ordered In0.25Ga0.75N [Pmm2] / WC (remark: doubtful: it includes the strain energy of another functional's geometry) / formation energy: -0.3 eV/atom
La2AsSe [P4/mmm] / HSE06 (remark: without LO-TO splitting) / top zone-centre optical mode: 178 1/cm